ωB97M-V//ωB97X-D3(BJ) predicts that the gas-phase dissociation TiF(NMe2)⁻ → Ti(NMe2) + F⁻ (remark: not checked against measurements; a ground state's spin is unsure) has a dissociation energy at 0 K of 3.81 eV. PBE0-D3(BJ) on r²SCAN+rVV10 geometries gives one H2O molecule in phosphosilicate glass (PSG) with P:Si = 1:8 (Si32P4O74 model) (remark: not checked against measurements; the glass is a bond-switching model) a solution energy at the most stable site (relative to the free gas, negative if bound, median of 5 cells) of -0.52 eV. r²SCAN on r²SCAN+rVV10 geometries predicts that a C atom (in C2H6Si; bonded to 3 H and Si) of the adsorbed product of the step SiMe3* → SiMe2* + Me* (earlier: SiMe3(NMe2) dissociates at its bond to NMe2) on uncovered (0001) face of ruthenium (surface concentration Γ = 0.99 nm⁻²) (remark: the product may have lower forms) has a ground-state q_Bader(C) of -0.67 e, a q_Bader(C) with the core hole (hole charge included) of -1.36 e and an adsorbate's uptake of Bader electrons in response to core ionisation (overstates the charge transfer) of 0.87. RPBE//rev-vdW-DF2 predicts that the elementary step MoI2* → MoI* + I* on Si-terminated MoSi2(10-11) (hexagonal phase) (remark: this method puts whole depositions too far uphill; the surface itself rearranges) has a reaction energy with each species adsorbed separately of -0.20 eV. r2SCAN predicts that the Σ29 (520)[001] symmetric tilt grain boundary in diamond-cubic Ge (remark: not checked against measurements; may depend on the cell's size) has a W_sep referenced to bulk-cut surfaces after relaxation of 1.93 J m-2. LC-ωPBE-D3(BJ)/SMD//B3LYP-D4 predicts that the aqueous cleavage of the Sn-O bond of Sn(OH)3-OSn(OH)2CH3 (a cluster model of a tin-oxo resist) by F⁻ (3 additional explicit waters, etchant concentration 1 mol/L, via initial coordination of the entering group to the metal) (remark: this method missed its lab check; the metal has fewer neighbors than in many solids, so may react far more easily than its film; the metal may hold too few waters; ωB97M-V's barriers on metals are below measured ones; forms with a further bridge, which can be much lower, were left out) has a Gibbs energy of activation at 25 °C taken as the largest increase from the reactants or any preceding minimum of 49.5 kJ mol⁻¹ and a log10 of the reaction rate per bond in 1/s from the Eyring equation at 25 °C with 1 M etchant of 4.1. LDA predicts that wurtzite Al0.67Sc0.33N with Si on 4.17% of the cation sites and C on 4.17% of the anion sites (stress-free, one quasi-random Al30Sc16Si2C2N46 cell, single domain) (remark: not checked against measurements) has an elastic stiffness constant C11 of 312 GPa, an elastic stiffness constant C12 of 161 GPa, an elastic stiffness constant C13 of 138 GPa, an elastic stiffness constant C33 of 199 GPa and an elastic stiffness constant C44 of 103 GPa. HSE06 predicts that Zn on Ga's site in InGaZnO4 (P2/m) (Ga and Zn ordered in rows, charge +1, spin 1, about Cs symmetry, nucleus: Zn with 4 O at 1.94 to 1.99 Å, 2.47 Å from the atom with the most spin, mean of 2 alike) (remark: the isotropic part lacks core polarization) has an isotropic part of the zinc-67 hyperfine coupling of -12.6 MHz and a ⁶⁷Zn dipolar hyperfine coupling T (A∥ = a_iso + 2T) of 1.45 MHz. PBEsol ΔSCF on r²SCAN+rVV10 geometries gives a Cl atom (bonded to Mo, and to 3 Mo of the surface; one of 2 alike) of intact adsorbed MoCl5 on uncovered (110) face of molybdenum (surface concentration Γ = 0.89 nm⁻²) (remark: not checked against measurements; may be in another magnetic state; at best metastable, as a reacted form is lower) a Cl 2p3/2 BE shift (after adding the work function of the surface without adsorbates, reference: Cl attached to H in HCl vapor) of -3.11 eV. LAK gives LuNiBC (P4/nmm) (r2SCAN structure) a product of bulk resistivity and electron mean free path for current along a, with constant mean free path of 26.4 ×10⁻¹⁶ Ω m², a (ρ₀λ)_c, constant mean free path of 20.9 ×10⁻¹⁶ Ω m² and a ρ0λ from the directionally averaged conductivity in the constant-mean-free-path approximation of 24.3 ×10⁻¹⁶ Ω m². PW6B95-D3(BJ)//ωB97X-D3(BJ) gives the product complex of the gas-phase abstraction MoF5 + CH3 → MoF4 + CH3F (triplet) (remark: not checked against measurements) a H − H(separated reactants) at 298 K of -134.8 kJ mol⁻¹. LAK on r²SCAN geometries predicts that an In atom (neighbours O at 2.10, 2.13, 2.16, 2.20, 2.21 and 2.30 Å; nearest metal Zn at 2.94 Å; 3.99 Å from the defect) at interstitial H (charge 0; as H on metal; nearest metals Zn at 1.6 Å, Zn at 1.7 Å, Zn at 2.8 Å, In at 2.9 Å and Zn at 3.4 Å) in amorphous In-Zn mixed oxide with a molar In-to-Zn ratio of 1:3 (remark: a learned potential made the glass; the structure isn't a minimum in HSE06; this form is never the stable one in HSE06) has a s-orbital spin population in the atom's PAW sphere of -0.002 electrons, an atomic p spin population (PAW sphere) of -0.002 electrons and a net spin of d character in the atom's projector augmented-wave sphere of 0.000 electrons.